Calculated properties

compound, system, method, remark, result
[SiH(OH)(BH3)(SiH3)]⁻ + CH3C(O)OOH → [Si(OH)2(BH3)(SiH3)]⁻ + CH3COOH (in water), "solutes in molecular (undissociated) form, 1 M in pure water, implicit solvation only", DLPNO-CCSD(T)/CBS//B3LYP-D4 plus ωB97M-V/SMD solvation, checked against only a few measurements, ΔG of reaction (25 °C) -443.8 kJ/mol
the aqueous cleavage of the In-N bond of In(OH)2(H2O)-NH2 (a cluster model of InN) by OH⁻, "3 further explicit waters, etchant at 1 mol/L, hydrolysis", ωB97M-V/C-PCM//B3LYP-D4, "this method missed its lab check; the metal has fewer neighbors than in many solids, so may react far more easily than its film; the metal may hold too few waters; ωB97M-V's barriers on metals are below measured ones", Gibbs free energy of activation ΔG‡ at 25 °C for the greatest climb from the reactants or any previously reached minimum 23.2 kJ/mol; log10 of the pseudo-first-order Eyring rate constant per bond in s⁻¹ at 25 °C and 1 mol/L etchant 8.7